* gallium(III) phosphide (F4̄3m, No. 216), C_P at the P core of the 30° Shockley partial dislocation, Burgers vector 1/6⟨112⟩, line along ⟨110⟩, glide plane (111), core structure: glide set, with its core atoms paired along the line, one defect per 15.4 Å of line: DFT (r2SCAN) d_NN(C), bulk, q = -1 2.03 Å, Löwdin partial charge of C in the bulk for the -1 charge state -0.76 e
* the sublimation Hf2(C6H15NSi)2(NMe2)4(s) → Hf2(C6H15NSi)2(NMe2)4(g) (C6H15NSi has SMILES CC[Si]([N-2])(CC)CC), molecular crystal, space group P21/c, 2 formula units per primitive cell, hypothetical packing copied from the Ti analogue: rev-vdW-DF2 (remark: this method missed its lab check on differences between like compounds; this functional's sublimation energies depend on the pseudopotentials) energy of sublimation in the static-lattice approximation 155.2 kJ/mol, enthalpy of sublimation at 298 K 152.8 kJ/mol, intermolecular cohesive energy (molecules fixed in their crystal conformation) 160.9 kJ/mol, ΔE_relax (isolated molecule, crystal geometry → optimized geometry) -5.7 kJ/mol
* the gas-phase dissociative ionization e⁻ + ScCl2(NMe2) → ScCl2 + NMe2⁺ (rearranged) + 2 e⁻: CCSD(T)//ωB97X-D3(BJ) (remark: not checked against measurements) thermodynamic threshold (T = 0 K) 10.05 eV
* the gas-phase dissociative ionization e⁻ + Nb(O)Et3 → NbEt3⁺ + O + 2 e⁻: B2GP-PLYP-D3(BJ)//ωB97X-D3(BJ) (remark: not checked against measurements) thermodynamic threshold (T = 0 K) 13.47 eV
* α-cristobalite SiO₂(101) surface with 4.9 single silanol groups per nm², surface O atom (bonded to H and Si, and to Fe of the adsorbate; level with the adsorbate-free surface's top heavy atom) beside the adsorbed product of the step O-Fe(C5H5)* + O3 → O-Fe(C5H5O3)* (earlier: FeCp2 binds at O-H and loses Cp as CpH), θ = 0.61 nm⁻²: r²SCAN+rVV10 (remark: the product may have lower forms) r(O-H) 0.97 Å, r(O-Si) 1.67 Å, O–Fe(ads) bond length 2.18 Å
* one Sn adatom on O/Mo(110) (θ_O = 0.5 ML, 2×1 order, O in threefold hollows), adsorption only, no surface reaction: DFT (PBEsol) (remark: the same calculation in r2SCAN+rVV10 missed its lab check; the program warned about an electronic state) energy required to remove the adatom from the surface to vacuum as a free atom 3.69 eV
* Si on Hf's site with added H near the interface of amorphous HfO2 on amorphous InGaZnO4, 2.6 Å into the amorphous HfO2 from interface 1: hybrid DFT (HSE06) (remark: one site in one model; includes a wider rearrangement of the stack; not checked against measurements) E_reaction (passivation, H₂ reservoir) at E_F = E_midgap of amorphous InGaZnO₄, negative for exothermic -1.90 eV
* surface step Ir(acac)3* → Ir(CH₃C(O)CC(CH₃)O)(acac)2* + H* on a slab of Ir(211) carrying 1.1 preadsorbed acetylacetonate per nm², 1.82 nm² cell, acac: acetylacetonate: harmonic transition-state theory on optB88-vdW//rev-vdW-DF2 (remark: the same calculation in rev-vdW-DF2 missed its lab check on clean surfaces' barriers; any barrier to entering the layer is left out; may be too fast, as any rise to the separated fragments isn't counted) common logarithm of the reaction probability per surface collision from the gas phase at 300 °C, layer blocking not included 0.0
* Mo3Al (Pm-3n), interstitial He, most stable site, He taken from He gas: RPBE on rescaled r²SCAN geometries (remark: not checked against measurements) dissolution energy neglecting zero-point vibrations 5.14 eV, ΔE_sol (with r2SCAN ZPE correction) 5.23 eV
* AlF₃ in the amorphous phase, ligand transfer F* + BCl3 → Cl* + BFCl2, which hands Cl to a top Al atom (originally bonded to 5 F), 1.39 nm^2 surface supercell: r²SCAN+rVV10 (remark: not checked against measurements; one site of one small amorphous model) adsorption energy of the reactant in the initial state, negative when bound -0.72 eV, ΔE_r from isolated reactants to desorbed products -0.28 eV, energy of the adsorbed product state with respect to the separated reactants -0.98 eV, desorption energy (E_des) of the gas-phase product 0.70 eV
* diamond-cubic germanium, lattice vacancy neighboring a substitutional Ga dopant, at the measured lattice, charge 0, spin 1/2, about Cs symmetry, nucleus: Ge with 4 Ge at 2.45 to 2.46 Å, 6.29 Å from the atom with the most spin, mean of 2 alike: PBEsol on HSE06 geometries (remark: sensitive to the k-mesh) net spin within the atom's Voronoi cell 0.016 electrons
* ordered In₀.₅Al₀.₅P (P4̄m2, No. 115), Si in an interstitial position: DFT (r2SCAN) (remark: the spin is unsure; a lower state may be missing) no. of unpaired e⁻ (charge +3) 1, no. of unpaired e⁻ (charge +2) 0.0, no. of unpaired e⁻ (charge 0) 0.0, no. of unpaired e⁻ (charge -1) 1, no. of unpaired e⁻ (charge -2) 0.0, μ_Si in the PAW sphere at defect charge state q = +3 0.14 Bohr magnetons
* diamond cubic silicon, O in an interstitial position neighboring a substitutional N dopant, spin-polarized, total moment 1 μB at charge state 0 and 0 μB at charge state -1: hybrid DFT (HSE06) (remark: from an extrapolated curve; such barriers missed their lab check, and real ones can be far lower) classical thermal barrier for hole capture from the 1D configuration-coordinate model, starting charge state -1 0.36 eV
* the reaction Mo(CO)6(g) + N2H4(g) → MoN(s) + 6 CO(g) + 1/2 H2(g) + NH3(g): RPBE//rev-vdW-DF2 (remark: this method missed its lab check, putting depositions too far uphill) reaction energy (electronic) 2.90 eV, Gibbs free energy change at 200 °C for gaseous reactants and products each at 1 bar -1.25 eV, Gibbs free energy change at 300 °C for gaseous reactants and products each at 1 bar -2.01 eV, Gibbs free energy change at 400 °C for gaseous reactants and products each at 1 bar -2.76 eV
* scission of a ring bond in cyclo[CCHCHCHCH]*, yielding CHCHCHCHC*, on Pt(111): RPBE//rev-vdW-DF2 forward activation barrier from the adsorbed reactant 1.21 eV
* hydroxylated hexagonal La₂O₃(0001) surface with 10.0 OH/nm², reaction O-ZrCl3* + H2O → O-ZrCl2(OH)* + HCl (co-reactant's ligand exchange; following O-H* + ZrCl4 → O-ZrCl3* + HCl; the grafted Zr is bonded to one O and two OH of the surface), periodic surface cell, 1.20 nm²: rev-vdW-DF2//r²SCAN+rVV10 (remark: not checked against measurements) ΔE_ads before reaction (negative if bound) -0.88 eV, reaction energy after desorption of the gaseous product, relative to the separated reactants 0.57 eV, pre-desorption reaction energy, from separated reactants to adsorbed products 0.04 eV, E_des of the gaseous product 0.54 eV
* Ru (P63/mmc), ordered alloy with Zr on 1 of 16 Ru sites, neutral Ru15Zr cell of symmetry P-6m2, in tension along [0001], other stresses relaxed: DFT (r2SCAN) (remark: run without spin, though a magnetic state lies lower at the highest stress) true tensile stress at 1% strain 4.86 GPa, true tensile stress at 2.5% strain 11.6 GPa, true tensile stress at 5% strain 21.3 GPa, true tensile stress at 7.5% strain 28.7 GPa, true tensile stress at 8.8% strain 31.2 GPa, true tensile stress at 10% strain 32.9 GPa
* wurtzite GaN (P63mc), W on Ga's site, charge +2, spin 1/2, about Cs symmetry, nucleus: Ga with 4 N at 1.91 to 2.06 Å, 3.2 Å from the atom with the most spin, mean of 2 alike: PBEsol on HSE06 geometries (remark: the isotropic part lacks core polarization) isotropic hf interaction constant a of ⁶⁹Ga 37.5 MHz, ⁶⁹Ga anisotropic hyperfine parameter b (A∥ = a + 2b) 1.38 MHz
* cubic SrTiO₃:Nb (Pm-3m) with Nb_Ti on 3.7% of Ti sites, 6.2×10²⁰ cm⁻³, neutral dopants in a periodic supercell, undoped r2SCAN lattice parameters, without SOC: DFT (r2SCAN) (remark: the same calculation in HSE06 missed its lab check; forms that distort the whole host were lower) calculated doping-induced band gap change between the host-like band edges 0.052 eV
* initially bare α-Al2O3(1-102), after replacing 1.6 O per nm² by S, reaction O(surface) + 1/2 S2(g) → S(surface) + 1/2 O2(g), 1.22 nm^2 surface supercell: r²SCAN+rVV10 (remark: not checked against measurements) cumulative average reaction energy up to this coverage, starting from zero 2.32 eV
* amorphous In-Ga mixed oxide with a molar In-to-Ga ratio of 3:1, O atom (bonded to 3 In; to 4 In without the defect; 2.77 Å from the defect) at an O vacancy holding one H (charge +1; as H on metal; the missing O was bonded to 4 In; nearest metals In at 1.9 Å, In at 2.3 Å, In at 2.6 Å, In at 2.8 Å and In at 3.3 Å): HSE06 on r²SCAN geometries (remark: such values missed their lab check; a learned potential made the glass) NQCC C_Q for ¹⁷O 4.59 MHz
* Pb-substituted rutile TiO₂ with interstitial hydrogen (16-f.u. supercell, 1 Pb_Ti, 2 H_i), most stable configuration found, cell and ions fully relaxed, P1 symmetry, ideal rutile axes (a ≤ b): PBEsol on r²SCAN+rVV10 geometries (remark: this method missed its lab check; the rutile cell can't hold a distortion that may lower it) optical relative permittivity parallel to a 7.26, b-axis optical permittivity 7.33, electronic (ion-clamped) permittivity along c 8.26
* NbN (P-6m2), Ir migration by the vacancy mechanism, on N's site, paired with a vacancy of N: DFT (r2SCAN) (remark: not checked against measurements) vacancy–solute binding energy, positive for attraction 1.15 eV
* aqueous reaction Si(NH₂)₃-NH₂ + OH⁻ (Si–N scission, SiN_x cluster model), associative attack at 1 molar etchant, with 6 more water molecules included explicitly: r²SCAN-D4/SMD//B3LYP-D4 (remark: this method missed its lab check) Gibbs free energy of the reactant complex relative to the separated reactants at 25 °C 11.1 kJ/mol, first transition-state free energy referenced to the reactants at infinite separation (silicon–oxygen bond formation, 25 °C) 49.8 kJ/mol, Gibbs free energy of the first intermediate (adduct) relative to the separated reactants at 25 °C 21.2 kJ/mol, ΔG(IM2) relative to isolated reactants (adduct, T = 25 °C) -6.1 kJ/mol, free energy of adduct intermediate IM3 with respect to the isolated reactants at 25 °C 0.5 kJ/mol, ΔG_PC relative to isolated reactants (T = 25 °C) -55.7 kJ/mol